amorphous Ga-Zn oxide (Ga:Zn = 1:5), Zn atom (bonded to 4 O; to 5 O without the defect; 2.36 Å from the defect) at an O vacancy (charge 0; the missing O was bonded to 4 Zn; nearest metals Zn at 1.5 Å, Zn at 1.7 Å, Zn at 2.4 Å, Zn at 2.9 Å and Zn at 3.0 Å)
functional: r2SCAN meta-GGA
remark: not checked against measurements; a learned potential made the glass; includes a lasting rearrangement of the glass; with the core hole its sign may differ
initial-state ΔBE(Zn 1s) vs. the Zn mean in the defect-free film: -0.24 eV
Zn 1s binding energy shift in the initial-state approximation, relative to the same atom without the defect: 0.32 eV